Calculated properties

* Re3S4Br (P21/c): DFT (r2SCAN) electron effective mass at 31° from the normal to the ab plane 1.4 mₑ, electron effective mass along the b axis 2.5 mₑ, electron effective mass along a direction 31° from [100] 6.8 mₑ
* Cs2GeI2Br4 (I4/mmm): r2SCAN+rVV10 in-plane (ab) electron effective mass 0.36 mₑ, effective mass of electrons along the crystallographic c axis 0.26 mₑ
* PaNi2K3O6 (C2/m): r2SCAN+U conduction-band effective mass along the [101] axis 16 mₑ, electron m* at 8° relative to [10−1] 45 mₑ
* PuLi2RbI6 (R3): r2SCAN+rVV10 effective mass of electrons along the crystallographic c axis 44 mₑ
* ZnBaP14 (Pnma): DFT (r2SCAN) electron effective mass along the b axis 0.53 mₑ, effective mass of electrons along the crystallographic c axis 0.77 mₑ, a-axis electron effective mass 5.6 mₑ
* Y2OC2N4 (C2/c): DFT (r2SCAN) electron m* at 6° relative to the c axis 0.80 mₑ, electron effective mass at 6° from the normal to the bc plane 2.2 mₑ, electron effective mass along the b axis 4.7 mₑ
* Sn5Ti3S12 (Pm): r2SCAN+rVV10 electron effective mass along the b axis 0.47 mₑ, electron effective mass along a direction 10° from [100] 6.9 mₑ, electron effective mass at 10° from the normal to the ab plane 14 mₑ
* MgBa2O3 (C2/c): DFT (r2SCAN) electron effective mass perpendicular to the bc plane 0.94 mₑ, electron effective mass along the b axis 1.1 mₑ, effective mass of electrons along the crystallographic c axis 6.3 mₑ
* PtCaH3 (C2/c): DFT (r2SCAN) electron effective mass along a direction 7° from [100] 1.0 mₑ, effective electron mass m*_e (⊥ to that direction) 0.35 mₑ
* C7H7N3O6 (P-1): r2SCAN+rVV10 electron m* at 5° relative to [101] 4.4 mₑ, electron m* at 26° relative to [10−1] 4.9 mₑ, m_e* at 8° from the (010) plane normal 30 mₑ
* K3Bi2CrSe6 (C2/m): r2SCAN+rVV10 electron effective mass along a direction 2° from [100] 1.7 mₑ, electron effective mass along the b axis 2.2 mₑ, electron effective mass at 2° from the normal to the ab plane 19 mₑ
* Ca2CeZrN4 (P2/m): DFT (r2SCAN) electron m* at 2° relative to [10−1] 3.8 mₑ, effective electron mass m*_e (⊥ to that direction) 0.37 mₑ
* C14H10O2 (P-1): r2SCAN+rVV10 electron effective mass at 20° from the normal to the ab plane 2.7 mₑ, electron effective mass along a direction 12° from [100] 4.5 mₑ, m_e* at 14° from the (010) plane normal 21 mₑ
* Nd3S2Br5 (Pnma): r2SCAN+rVV10 electron effective mass along the b axis 1.2 mₑ, effective mass of electrons along the crystallographic c axis 2.6 mₑ, a-axis electron effective mass 3.5 mₑ
* FeNaS2 (C2/m): r2SCAN+rVV10 electron effective mass along the b axis 2.8 mₑ, electron m* at 22° relative to [10−1] 8.0 mₑ, electron m* at 17° relative to [101] 16 mₑ
* ordered Cs0.6Na0.4I0.6Cl0.4 (I4/mmm): r2SCAN+rVV10 in-plane (ab) electron effective mass 0.40 mₑ, effective mass of electrons along the crystallographic c axis 0.33 mₑ